We ran r2SCAN meta-GGA on Li4InO2 (P-3m1) and found that its V/N is 10.7 Å^3/atom.